the gas-phase reaction NiCp(allyl) → NiCp + allyl
functional: PBE0-D3(BJ)
remark: not checked against measurements
bond dissociation enthalpy at 298 K: 286.1 kJ mol⁻¹
molar reaction entropy Δ_rS_m at 298 K and 1 bar: 196 J/(mol K)

gas-phase reaction Cr(CO)5(thf) → Cr(CO)5 + THF, thf: tetrahydrofuran
functional: PBE0-D3(BJ)
remark: this method missed its lab check
bond dissociation enthalpy at 298 K: 96.3 kJ mol⁻¹
molar reaction entropy Δ_rS_m at 298 K and 1 bar: 164 J/(mol K)

the gas-phase reaction Hf(NMe2)4(CO) → Hf(NMe2)4 + CO
functional: r2SCAN-D4//PBE0-D3(BJ)
remark: not checked against measurements
bond dissociation enthalpy at 298 K: 27.5 kJ mol⁻¹

the gas-phase reaction Ti(MeCp)(OMe)3 → Ti(MeCp)(OMe)2 + OMe
functional: r2SCAN-D4//PBE0-D3(BJ)
remark: not checked against measurements
bond dissociation enthalpy at 298 K: 358.0 kJ mol⁻¹

gas-phase reaction HfCl3(StBu) → HfCl3 + StBu
functional: ωB97M(2)//PBE0-D3(BJ)
remark: not checked against measurements
bond dissociation enthalpy at 298 K: 381.7 kJ mol⁻¹

gas-phase reaction MoI5 → MoI4 + I
functional: ωB97M(2)//PBE0-D3(BJ)
bond dissociation enthalpy at 298 K: 83.3 kJ mol⁻¹

the gas-phase reaction GaH3(AsH3) → GaH3 + AsH3
functional: ωB97M(2)//PBE0-D3(BJ)
remark: this method missed its lab check
bond dissociation enthalpy at 298 K: 38.4 kJ mol⁻¹

gas-phase reaction Hf(SiH3)(NMe2)3 → Hf(SiH3)(NMe2)2 + NMe2
functional: ωB97M-V//PBE0-D3(BJ)
remark: not checked against measurements
bond dissociation enthalpy at 298 K: 423.3 kJ mol⁻¹
Gibbs free energy of reaction at 298 K and 1 bar: 359 kJ mol⁻¹
Gibbs free energy of reaction at 500 K and 1 bar: 316 kJ mol⁻¹
Gibbs free energy of reaction at 700 K and 1 bar: 273 kJ mol⁻¹